We ran r2SCAN meta-GGA on a native Ni interstitial (Ni$_\text{i}$) in orthorhombic NiSi (Pnma) (remark: this method missed its lab check on diffusion in compounds; the path runs obliquely to this direction) and found that its energy barrier for migration in the a direction, E$_{m}$ is 2.09 eV and its Q$_{a}$ (E$_{f}$ + E$_{m}$), stoichiometric crystal at 300 °C is 3.43 eV.

We ran RPBE on r2SCAN geometries on Zn migration by the vacancy mechanism in TiTaN2 (I41/amd) (an ordered alloy, on N's site, paired with a vacancy of N) (remark: not checked against measurements; activation energies built on it missed their lab check) and found that its energy barrier for migration parallel to [010] is 2.48 eV, its upper bound on the 3D migration barrier is 2.49 eV and its maximum saddle-point energy of the dopant-moving jumps, with the lowest dopant–vacancy pair as zero is 1.67 eV.

We ran r2SCAN meta-GGA on vacancy-mediated Re diffusion in orthorhombic RhSi (Pnma) (on Rh's site, paired with a vacancy of Rh, axes b < a < c) (remark: not checked against measurements; activation energies built on it missed their lab check) and found that its energy barrier for migration parallel to [010] is 3.11 eV, its upper estimate of the hopping barrier for two-dimensional migration within the (001) plane is 3.25 eV, its upper bound on the 3D migration barrier is 3.92 eV and its maximum saddle-point energy of the dopant-moving jumps, with the lowest dopant–vacancy pair as zero is 3.11 eV.

We ran RPBE on vacancy diffusion on the Ta sublattice along the (10-13) twin boundary of WC-type TaN (remark: not checked against measurements) and found that its barrier height for diffusive migration along [1-210] is 2.13 eV, its barrier height for diffusive migration along [30-3-2] is 3.03 eV, its lowest-direction migration energy relative to bulk is 0.41 eV and its migration barrier in the easiest direction minus the bulk's, plus the segregation energy is -0.64 eV.